1. EuPd₃ in Pm3̄m, (111) surface plane, 9.5 Å film: HSEsol (remark: doubtful: it includes the strain energy of another functional's geometry) surface energy per unit area 1.14 J/m²
2. Co₂AgAl in P6̄m2, (112̄0) surface plane, 8.0 Å film: HSE06 hybrid DFT (remark: doubtful: it includes the strain energy of another functional's geometry) surface energy per unit area 1.37 J/m²
3. Sc₅Pd₄Al in P4/mmm, (101) surface plane, 9.7 Å film: HSE06 hybrid DFT (remark: doubtful: it includes the strain energy of another functional's geometry) surface energy per unit area 1.62 J/m²
4. Ti₆Co₅Cu in Immm, (001) surface plane, 18.8 Å film: EAM (force field) surface energy per unit area 1.71 J/m²
5. L21 MnCo₂Al, (110) surface plane, 6.0 Å film: SevenNet-l3i5 (machine-learned potential) surface energy per unit area 2.07 J/m²
6. HfIr₂In in I4/mmm, (100) surface plane, 8.6 Å film: MS-PBEl (remark: doubtful: it includes the strain energy of another functional's geometry) surface energy per unit area 2.10 J/m²
7. MgCd3SSe3 in Cm, (010) surface, 4.2 Å film: r2SCAN meta-GGA surface energy per unit area 0.35 J/m²
8. Rh₂PtIn in I4/mmm, (100) surface plane, 8.0 Å film: r2SCAN+SOC (remark: doubtful: it includes the strain energy of another functional's geometry) surface energy per unit area 1.78 J/m²
9. Mg5Zn4 in I4/mmm, (100) surface, 13.1 Å film: HSE06 hybrid DFT (remark: doubtful: it includes the strain energy of another functional's geometry) surface energy per unit area 0.72 J/m²
10. ScCo₄Sn₂Ge₄ in I4̄2m, (100) surface plane, 9.7 Å film: r2SCAN meta-GGA surface energy per unit area 1.49 J/m²
11. NiB₄ in R3̄m, (112̄0) surface plane, 7.2 Å film: HSE06 hybrid DFT (remark: doubtful: it includes the strain energy of another functional's geometry) surface energy per unit area 2.51 J/m²
12. Pb₃SnSe₄ in P4/mmm, (110) surface plane, 12.1 Å film: HISS (remark: doubtful: it includes the strain energy of another functional's geometry) surface energy per unit area 0.13 J/m²